First-principles data

formula; space group; functional; remark; result
film of YPt3(111) on Au(111); -; r2SCAN+rVV10; -; "work of separation per unit area 3.05 J m-2; shortest interfacial contact distance 2.87 Å; junction contact potential -0.758 eV"
PtSn on amorphous HfO2; -; r2SCAN with HSE06 band edges; "a learned potential made the glass; doubtful"; Schottky barrier Φ_p 3.44 eV
Ca3Lu4O9 (calcium lutetium oxide); R32; DFT-r2SCAN; -; B_0 134 GPa
film of BaHI(001) on In2O3(100); -; r2SCAN+rVV10; -; "work of separation per unit area 0.651 J m-2; shortest interfacial contact distance 2.50 Å; interfacial dipole shift -0.511 eV"